First-principles data

Calculations on the iridium silicide Ir2Si3 [P-3m1] with DFT-LDA yield an average DOS within approximately ±0.2 eV of the Fermi level of 0.230 states/eV per atom, a modulus of rigidity (Hill average) of 67.18 GPa, an aggregate Young's modulus Y (VRH) of 183.6 GPa, a C11 of 312.2 GPa, a C12 of 198.8 GPa and a C13 of 176.5 GPa.
With HSE, we obtain for Zr3Sb [Pm-3m] a calculated band-gap energy of 0.0 eV.
Calculations on rhombohedral lanthanum gallate (uniaxial strain ε = +2.4% along [1-100]) with r²SCAN (remark: without LO-TO splitting) yield an ω_max(Γ) of 705 cm^-1.
With HSEsol, we obtain for L12 NiAu3 [Pm-3m] a calculated band-gap energy of 0.0 eV.
Calculations on Ba2FeTaO6 (barium iron tantalate) [Fm-3m] with HISS (remark: not the ground state) yield a calculated band-gap energy of 3.8 eV.
With MACE-MPA-0 (machine-learned potential), we obtain for Ti4AuAsO2 [P-6m2] (remark: doubtful: it relaxed to a cell whose proportions differ from the given one's by over 8%) a mean atomic volume of 13 A^3/atom.
With MACE-MPA-0 (machine-learned potential), we obtain for Ta4AuC2S [P-6m2] (remark: doubtful: it relaxed to a cell whose proportions differ from the given one's by over 8%; without LO-TO splitting) an ω_max(Γ) of 538 cm^-1.
Calculations on SbAsN6 [R3] (uniaxial [11-20] strain of +1.5%, laterally clamped) with r²SCAN (remark: doubtful) yield a mean electronic dielectric constant ε∞ of 9.114 and an orientationally averaged refractive index in the long-wavelength limit of 3.019.